Computed values

With r2SCAN, we obtain for AlN2Sc4Sn (P-6m2, No. 187) a ħω_p of 3.89 eV, an RMS Fermi velocity of 4.72 ×10⁵ m/s, a ρ·λ of 16.2 ×10⁻¹⁶ Ω m², an ω_p,min of 1.62 eV, a maximum Drude plasma frequency of 4.62 eV and a best-axis ρλ of 11.7 ×10⁻¹⁶ Ω m².
With r2SCAN, we obtain for B2Rh5Y2Zn (P4/mbm, No. 127) a ħω_p of 3.79 eV, an RMS Fermi velocity of 4.44 ×10⁵ m/s, a ρ·λ of 16.1 ×10⁻¹⁶ Ω m², an ω_p,min of 3.19 eV, a maximum Drude plasma frequency of 4.77 eV and a best-axis ρλ of 10.1 ×10⁻¹⁶ Ω m².
With r2SCAN, we obtain for La3Pd4Sb4 (Immm, No. 71) a ħω_p of 2.37 eV, an RMS Fermi velocity of 3.74 ×10⁵ m/s, a ρ·λ of 35.3 ×10⁻¹⁶ Ω m², an ω_p,min of 1.40 eV, a maximum Drude plasma frequency of 2.77 eV and a best-axis ρλ of 25.4 ×10⁻¹⁶ Ω m².
Calculations on TaZr2 (Cm, No. 8) with r2SCAN yield a ħω_p of 3.50 eV, an RMS Fermi velocity of 2.78 ×10⁵ m/s, a ρ·λ of 12.0 ×10⁻¹⁶ Ω m², an ω_p,min of 2.80 eV, a maximum Drude plasma frequency of 4.46 eV and a best-axis ρλ of 8.07 ×10⁻¹⁶ Ω m².
With r2SCAN+rVV10, we obtain for GeSTe2Y4 (P2/m, No. 10) a ħω_p of 3.37 eV, an RMS Fermi velocity of 5.70 ×10⁵ m/s, a ρ·λ of 26.1 ×10⁻¹⁶ Ω m², an ω_p,min of 2.45 eV, a maximum Drude plasma frequency of 4.03 eV and a best-axis ρλ of 19.3 ×10⁻¹⁶ Ω m².
Calculations on Hf2Pt2Zr (P4/mbm, No. 127) with r2SCAN yield a ħω_p of 2.70 eV, an RMS Fermi velocity of 2.39 ×10⁵ m/s, a ρ·λ of 18.3 ×10⁻¹⁶ Ω m², an ω_p,min of 2.31 eV, a maximum Drude plasma frequency of 3.35 eV and a best-axis ρλ of 12.5 ×10⁻¹⁶ Ω m².
With r2SCAN, we obtain for PtYZn2 (Cmcm, No. 63) a ħω_p of 4.68 eV, an RMS Fermi velocity of 5.38 ×10⁵ m/s, a ρ·λ of 13.0 ×10⁻¹⁶ Ω m², an ω_p,min of 3.69 eV, a maximum Drude plasma frequency of 5.17 eV and a best-axis ρλ of 11.1 ×10⁻¹⁶ Ω m².
Calculations on ThAg2 (P6/mmm) with r2SCAN yield a ħω_p of 4.03 eV, an RMS Fermi velocity of 5.59 ×10⁵ m/s, a ρ·λ of 17.9 ×10⁻¹⁶ Ω m², an ω_p,min of 3.93 eV, a maximum Drude plasma frequency of 4.23 eV and a best-axis ρλ of 17.9 ×10⁻¹⁶ Ω m².
Calculations on Ba2Cu5Pt5 (Pmmm, No. 47) with r2SCAN yield a ħω_p of 3.63 eV, an RMS Fermi velocity of 5.73 ×10⁵ m/s, a ρ·λ of 22.4 ×10⁻¹⁶ Ω m², an ω_p,min of 3.30 eV, a maximum Drude plasma frequency of 4.11 eV and a best-axis ρλ of 19.8 ×10⁻¹⁶ Ω m².
With r2SCAN, we obtain for La2CCl (R-3m) a ħω_p of 3.50 eV, an RMS Fermi velocity of 5.17 ×10⁵ m/s, a ρ·λ of 21.6 ×10⁻¹⁶ Ω m², an ω_p,min of 1.77 eV, a maximum Drude plasma frequency of 4.09 eV and a best-axis ρλ of 15.9 ×10⁻¹⁶ Ω m².
With r2SCAN, we obtain for AgPd3Zr8 (P4/mmm, No. 123) a ħω_p of 3.89 eV, an RMS Fermi velocity of 4.65 ×10⁵ m/s, a ρ·λ of 16.4 ×10⁻¹⁶ Ω m², an ω_p,min of 3.06 eV, a maximum Drude plasma frequency of 4.24 eV and a best-axis ρλ of 13.5 ×10⁻¹⁶ Ω m².
With r2SCAN, we obtain for GeMnRuTi (I-4m2, No. 119) a ħω_p of 1.26 eV, an RMS Fermi velocity of 1.92 ×10⁵ m/s, a ρ·λ of 65.1 ×10⁻¹⁶ Ω m², an ω_p,min of 1.22 eV, a maximum Drude plasma frequency of 1.29 eV and a best-axis ρλ of 64.7 ×10⁻¹⁶ Ω m².
With r2SCAN, we obtain for PdTaZr2 (P4/mmm, No. 123) a ħω_p of 5.05 eV, an RMS Fermi velocity of 4.82 ×10⁵ m/s, a ρ·λ of 9.97 ×10⁻¹⁶ Ω m², an ω_p,min of 4.08 eV, a maximum Drude plasma frequency of 5.47 eV and a best-axis ρλ of 8.79 ×10⁻¹⁶ Ω m².
With r2SCAN, we obtain for IrNiVW (Pmmm, No. 47) a ħω_p of 5.60 eV, an RMS Fermi velocity of 5.41 ×10⁵ m/s, a ρ·λ of 9.17 ×10⁻¹⁶ Ω m², an ω_p,min of 5.45 eV, a maximum Drude plasma frequency of 5.80 eV and a best-axis ρλ of 8.46 ×10⁻¹⁶ Ω m².
With r2SCAN, we obtain for ZrTaNb3 (Cmcm) a ħω_p of 6.13 eV, an RMS Fermi velocity of 4.14 ×10⁵ m/s, a ρ·λ of 5.86 ×10⁻¹⁶ Ω m², an ω_p,min of 4.89 eV, a maximum Drude plasma frequency of 6.70 eV and a best-axis ρλ of 4.90 ×10⁻¹⁶ Ω m².
Calculations on La3Sb2Se (Immm) with r2SCAN+rVV10 yield a ħω_p of 3.37 eV, an RMS Fermi velocity of 6.48 ×10⁵ m/s, a ρ·λ of 28.4 ×10⁻¹⁶ Ω m², an ω_p,min of 3.23 eV, a maximum Drude plasma frequency of 3.52 eV and a best-axis ρλ of 26.6 ×10⁻¹⁶ Ω m².
Calculations on AgCr2Te4 (Fd-3m, No. 227) with r2SCAN+rVV10 yield a ħω_p of 2.65 eV, an RMS Fermi velocity of 4.32 ×10⁵ m/s, a ρ·λ of 33.3 ×10⁻¹⁶ Ω m² and a charge-current spin polarization P_j of 2 %.
With r2SCAN, we obtain for Ag2Al3Zn (P63/mmc, No. 194) a ħω_p of 6.35 eV, an RMS Fermi velocity of 8.42 ×10⁵ m/s, a ρ·λ of 11.2 ×10⁻¹⁶ Ω m², an ω_p,min of 5.41 eV, a maximum Drude plasma frequency of 6.77 eV and a best-axis ρλ of 9.89 ×10⁻¹⁶ Ω m².
With r2SCAN, we obtain for B2Rh2Sr (I4/mmm, No. 139) a ħω_p of 2.34 eV, an RMS Fermi velocity of 5.21 ×10⁵ m/s, a ρ·λ of 49.2 ×10⁻¹⁶ Ω m², an ω_p,min of 1.78 eV, a maximum Drude plasma frequency of 2.58 eV and a best-axis ρλ of 42.4 ×10⁻¹⁶ Ω m².
Calculations on BaAuGe (P213) with r2SCAN yield a ħω_p of 1.37 eV, an RMS Fermi velocity of 2.73 ×10⁵ m/s and a ρ·λ of 77.6 ×10⁻¹⁶ Ω m².
Calculations on Ba3Ga2Pd2 (Immm, No. 71) with r2SCAN yield a ħω_p of 2.71 eV, an RMS Fermi velocity of 4.30 ×10⁵ m/s, a ρ·λ of 33.2 ×10⁻¹⁶ Ω m², an ω_p,min of 1.89 eV, a maximum Drude plasma frequency of 3.77 eV and a best-axis ρλ of 20.5 ×10⁻¹⁶ Ω m².
With r2SCAN, we obtain for B4CaCo (Pbam, No. 55) a ħω_p of 1.90 eV, an RMS Fermi velocity of 3.20 ×10⁵ m/s, a ρ·λ of 45.0 ×10⁻¹⁶ Ω m², an ω_p,min of 1.61 eV, a maximum Drude plasma frequency of 2.15 eV and a best-axis ρλ of 37.7 ×10⁻¹⁶ Ω m².
Calculations on LaCo2Ge (P63/mmc) with r2SCAN yield a ħω_p of 3.99 eV, an RMS Fermi velocity of 3.68 ×10⁵ m/s, a ρ·λ of 13.6 ×10⁻¹⁶ Ω m², an ω_p,min of 3.63 eV, a maximum Drude plasma frequency of 4.17 eV and a best-axis ρλ of 12.6 ×10⁻¹⁶ Ω m².
Calculations on AsYZr (P4/nmm, No. 129) with r2SCAN yield a ħω_p of 3.53 eV, an RMS Fermi velocity of 4.53 ×10⁵ m/s, a ρ·λ of 19.5 ×10⁻¹⁶ Ω m², an ω_p,min of 2.19 eV, a maximum Drude plasma frequency of 4.04 eV and a best-axis ρλ of 15.3 ×10⁻¹⁶ Ω m².